Calculated properties

Calculations on a sheet of Mg3BrCl5 with DFT-HSE06 (remark: doubtful: it includes the strain energy of another functional's geometry) yield an E_mix (reference: MgCl2 and MgBr2 sheets of the same type) of 2.360 meV per atom.